1. aqueous conversion of [Pb(C2H7NO)2(H2O)]²⁺ (roughly square pyramidal, singlet, ligand bound by 2 alcohol OH and 2 amine N, protonated at coordinated alcohol O ×2) to [Pb(C2H7NO)2]²⁺ (seesaw, singlet, ligand bound by 2 alcohol OH and 2 amine N, protonated at coordinated alcohol O ×2), balanced by liquid water; ligand, in any protonation state: ethanolamine: PBE0-D3(BJ)/SMD//B3LYP-D4 with no outer waters (remark: not checked against measurements) change in standard Gibbs free energy at 25 °C -5.0 kJ/mol